Relaxed structures from a DFT study of the reaction AlCl3* → AlCl2* + Cl* on Al-terminated Al3Ta(110) precovered with 15.1 F per nm²

They can include metastable forms and reference structures, such as a clean host or a free molecule. Learned potentials proposed many of the starting structures, and made any amorphous part.

A slab (Al66F21Ta18), relaxed in rev-vdW-DF2 with the first 48 atoms held:
105
Lattice="10.8783 0 0 -2.7196 12.8247 0 0 0 25" pbc="T T F"
Al 1.36 2.138 6
Al 4.079 2.138 6
Al 6.799 2.138 6
Al 9.518 2.138 6
Al -1.36 6.412 6
Al 1.36 6.412 6
Al 4.079 6.412 6
Al 6.799 6.412 6
Al -1.36 10.687 6
Al 1.36 10.687 6
Al 4.079 10.687 6
Al 6.799 10.687 6
Al 0 0 7.36
Ta 2.72 0 7.36
Al 5.439 0 7.36
Ta 8.159 0 7.36
Ta 0 4.275 7.36
Al 2.72 4.275 7.36
Ta 5.439 4.275 7.36
Al 8.159 4.275 7.36
Al 0 8.55 7.36
Ta 2.72 8.55 7.36
Al 5.439 8.55 7.36
Ta 8.159 8.55 7.36
Al 1.36 2.138 8.72
Al 4.079 2.138 8.72
Al 6.799 2.138 8.72
Al 9.518 2.138 8.72
Al -1.36 6.412 8.72
Al 1.36 6.412 8.72
Al 4.079 6.412 8.72
Al 6.799 6.412 8.72
Al -1.36 10.687 8.72
Al 1.36 10.687 8.72
Al 4.079 10.687 8.72
Al 6.799 10.687 8.72
Ta 0 0 10.079
Al 2.72 0 10.079
Ta 5.439 0 10.079
Al 8.159 0 10.079
Al 0 4.275 10.079
Ta 2.72 4.275 10.079
Al 5.439 4.275 10.079
Ta 8.159 4.275 10.079
Ta 0 8.55 10.079
Al 2.72 8.55 10.079
Ta 5.439 8.55 10.079
Al 8.159 8.55 10.079
Al 4.078 2.148 11.434
Al 6.838 2.119 11.442
Al 1.351 6.422 11.41
Al 1.34 10.687 11.439
Al 9.562 2.141 11.547
Al 1.392 2.163 11.498
Al 4.094 6.381 11.502
Al 9.497 6.441 11.54
Al 6.788 10.649 11.504
Al -1.381 10.698 11.489
Al 4.077 10.671 11.517
Al 6.823 6.39 11.59
Ta 5.516 4.162 12.698
Ta 0.046 4.357 12.687
Ta 8.106 8.594 12.718
Ta 5.545 12.792 12.677
Ta 2.695 0.024 12.78
Al 5.339 0.066 12.84
Al 5.385 8.413 12.777
Al 0.055 8.505 12.842
Ta 2.693 8.556 12.775
Al 8.242 4.093 12.872
Al 2.833 4.439 12.89
Al -2.693 12.82 12.853
F 6.619 0.01 14.125
F -1.222 8.723 14.141
Al 4.019 2.204 14.175
Al 1.275 6.371 14.177
Al 1.308 10.714 14.151
F 0.615 3.093 14.365
F 7.228 9.362 14.531
Al 6.463 5.673 14.657
Al 6.686 11.116 14.746
Al 1.434 1.614 14.936
Al 3.74 7.152 14.865
Al 9.174 1.101 14.968
Al 6.476 3.027 14.956
Al 9.691 5.391 14.953
Al 3.648 9.765 14.957
F 8.09 6.385 15.086
Al -0.941 11.777 15.057
F -0.024 6.693 15.495
F 5.21 10.37 15.537
F 5.244 1.926 15.633
F 2.787 2.621 15.556
F 2.559 6.039 15.596
F 5.341 6.713 15.613
F 0.108 10.473 15.65
F 2.573 11.027 15.582
F 8.34 11.192 15.615
F 7.891 2.14 15.672
F -0.218 1.516 15.847
F 6.233 12.489 16.02
F 6.588 4.433 16.085
F 3.629 8.456 16.208
F 1.858 0.277 16.254
F 9.543 4.414 16.306
